r2SCAN+rVV10 predicts that one He atom in amorphous Al2O3 (at one cell's bottleneck, in a ring of 5 Al and 5 O atoms, centred 1.76 Å from the nearest atom of the undisturbed glass, closest contact He to Al 1.86 Å, at the transition state) (remark: a learned potential made the glass) has a highest harmonic normal-mode frequency of the gas species with the glass network fixed of 810 cm^-1 and a 2nd largest harmonic wavenumber of the guest species with the host immobilized of 470 cm^-1.

a collision-limit estimate on PBE0-D3(BJ) with Lindemann falloff predicts that the gas-phase reaction Ta((CH3)3CN)(N(CH3)2)3 → Ta((CH3)3CN)(N(CH3)2)2 + N(CH3)2 (remark: not checked against measurements) has a log10 of the upper limit to the rate constant in s⁻¹ at 300 °C in 100 Pa of N$_{2}$ of -12.7.

DFT-PBEsol gives the band of the O-H stretch of OH bonded to two Hf (one mode per cell) at the reacting site after the step OH* + EtSH → SEt* + H2O on hydroxylated monoclinic HfO2(-111), with 2.3 terminal OH and 2.3 bridging OH per nm² (1.3 nm² cell) (remark: the product may have lower forms) a mean length of the bonds involved in the stretch of 0.974 angstrom.

r2SCAN+rVV10//rev-vdW-DF2 gives the fragmentation of surface-bound SiClN(C(CH$_{3}$)(NCH$_{3}$))(CH$_{3}$) into SiCl and N,N'-dimethylacetamidinate (Me-amd) adsorbates on δ-Ni$_{2}$Si(100) with nickel termination (lattice constants b < a < c) (Me-amd: N,N'-dimethylacetamidinate) (remark: the same calculation in rev-vdW-DF2 missed its lab check) an activation energy (E$_{a}$) relative to the adsorbed reactant state of 0.70 eV.